Computed values

HSE06 on r2SCAN+rVV10 geometries run on an α-In2Se3-type monolayer of In2S2Se (S-In-Se-In-S from the bottom), uniform polarization reversal at fixed lattice (remark: not checked against measurements; not at this method's own saddle) finished: energy barrier for polarization switching = 27.54 meV per 5-atom cell
HSE06 on r2SCAN+rVV10 geometries run on monolayer AlInSeTe₂ in the α-In₂Se₃ structure (bottom to top: Te-Al-Se-In-Te), polar phase with the 4-coordinated metal on the bottom, coherent switching, fixed cell (remark: not checked against measurements; not at this method's own saddle) finished: switching barrier from the polar form = 264.58 meV per 5-atom cell